Calculated properties

Calculations on the reaction C3H9Si* + H2 → C3H10Si + H* at a full inhibitor layer of (diethylamino)trimethylsilane (bound by SiMe3(NEt2) + H* → SiC3H9* + C4H11N; 2.7 per nm²) on amorphous Al2O3 with 7.2×10¹⁴ OH/cm² (10 Pa gas pressure, 1.11 nm² cell) with transition-state theory on optB88-vdW//r2SCAN+rVV10 (remark: r2SCAN+rVV10 missed its lab check on layers' densities and losses; one patch of a glass that a learned potential made; the slab has a lower form; with estimated vibrations) yield a log10 of the net rate per site in s⁻¹, ignoring competing reactions (150 °C) of -25.1, a log10 of the net rate per site in s⁻¹, ignoring competing reactions (250 °C) of -19.8, a log10 of the net rate per site in s⁻¹, ignoring competing reactions (350 °C) of -16.3 and a log10 of the net rate per site in s⁻¹, ignoring competing reactions (450 °C) of -13.7.
With HSE06 on r2SCAN geometries, we obtain for an H atom (of a hydroxyl; nearest O at 0.973 and 1.97 Å; its O has Ga at 1.92 Å (which has 5 O), Ga at 2.04 Å (5 O)) at interstitial H (charge +1; as a hydroxyl; nearest metals Ga at 2.4 Å, Ga at 2.4 Å, Ga at 2.7 Å, Ga at 2.8 Å and Ga at 3.0 Å) in amorphous In-Ga oxide (In:Ga = 1:2) (remark: such values missed their lab check, which had only other elements; a learned potential made the glass; includes a lasting rearrangement of the glass) a quadrupole coupling C_Q of ²H of 0.269 MHz and a field-gradient asymmetry η of 0.05.
Calculations on cyclo[CCHCH(O)CHCH] adsorbed on Mo(321) with rev-vdW-DF2 (remark: this method missed its lab check) yield a formation energy (against H2O(g), CH4(g) and H2(g)) of 3.76 eV.
Calculations on Rh4 cluster on Cu(100) (most stable three-dimensional or standing geometry) with r2SCAN+rVV10 yield a shortest Rh-Rh distance within the cluster of 2.37 Å, a shortest distance to a surface Cu atom of 2.42 Å, a net Bader charge on the cluster of -0.64 e, a net Hirshfeld spin moment on the cluster of 3.0 μB and an adhesion energy against the free cluster frozen in this shape (positive if bound) of 9.40 eV.
Calculations on an O atom (bonded to 2 Ga and 1 Zn; 3.14 Å from the defect) at an O vacancy holding one H (charge +1; as H on metal; the missing O was bonded to 1 Ga and 2 Zn; nearest metals Zn at 1.8 Å, Zn at 2.6 Å, Ga at 3.5 Å, Zn at 3.6 Å and Zn at 3.6 Å) in amorphous InGaZnO4 (a-InGaZnO4) with LAK on r2SCAN geometries (remark: such values missed their lab check; a learned potential made the glass; includes a lasting rearrangement of the glass) yield a quadrupole coupling C_Q of ¹⁷O of 4.31 MHz.
Calculations on the O-atom transfer WOF4(g) + CO(g) → WF4(g) + CO2(g) with ωB97X-D3(BJ) yield a W-O distance (reacting bond in the first reactant) of 1.67 Å, a W-O Mayer bond order (reacting bond in the first reactant) of 2.17 and a Hirshfeld charge on the W in the first reactant of 1.01 e.
With a collision-limit estimate on CCSD(T)//PBE0-D3(BJ), we obtain for the gas-phase reaction Zn(NEt2)2 → Zn(NEt2) + NEt2 (remark: not checked against measurements) a log10 of an upper bound on the high-pressure rate constant in s⁻¹ (200 °C) of -15.5, a log10 of an upper bound on the high-pressure rate constant in s⁻¹ (300 °C) of -9.2 and a log10 of an upper bound on the high-pressure rate constant in s⁻¹ (400 °C) of -4.8.
Calculations on polar orthorhombic (Pca21) ZrO2 with Ga on 6.25% of the cation sites and Ta on 6.25% of the cation sites (stress-free, one quasi-random Zr28Ga2Ta2O64 cell) with r2SCAN meta-GGA (remark: not checked against measurements) yield a mean optical permittivity of 5.02.